the reaction N2H4* → 2 NH2* on Mo(110) precovered with 1.7 (Cp) per nm², 1.75 nm² cell by r²SCAN+rVV10//rev-vdW-DF2 (remark: the same calculation in rev-vdW-DF2 missed its lab check on clean surfaces' barriers) => activation energy from the adsorbed reactant 0.33 eV, reverse Ea relative to isolated adsorbed products 3.28 eV